ordered LaFeSi1.25Ge0.75 (Cm) by HSE06 (remark: doubtful: it includes the strain energy of another functional's geometry) -> energy of mixing from LaFeSi2 and LaFeGe2 in the P21/m structure -14.95 meV/atom
La2Fe2SiGe3 (Pm) by r2SCAN+rVV10 (remark: doubtful: it includes the strain energy of another functional's geometry) -> energy of mixing from LaFeSi2 and LaFeGe2 in the P21/m structure -29.83 meV/atom